Simulation summary

* bare W(110) versus amorphous Si3N4 with 4.3 NH2 and 4.3 NH per nm², initial uptake of MoCl5 after the inhibitor acetic acid (100 Pa; a full layer wherever it stays), precursor pressure of 10 Pa: transition-state theory on optB88-vdW//r2SCAN+rVV10 (no better than guessing on published processes) (remark: r2SCAN+rVV10 missed its lab check on sticking probabilities; first steps on ideal surfaces, not a film's selectivity; one patch of a glass that a learned potential made; the slab has a lower form; this approach missed its lab check on selectivity; uptake on Si3N4 is rough; uptake on W(110) may be too low) decadic logarithm of the uptake rate ratio r(W(110))/r(Si3N4) at 400 °C -12.8